DFT results

MS-B86bl gives Ga5As4Sb (space group R-3m, #166) (remark: doubtful: it includes the strain energy of another functional's geometry) a formation energy per atom of -0.02 eV/atom. HSE06 hybrid DFT predicts that Sc3SnO2 (space group P63/mmc, #194) (remark: without LO-TO splitting) has a highest optical phonon frequency at Γ of 418 cm⁻¹.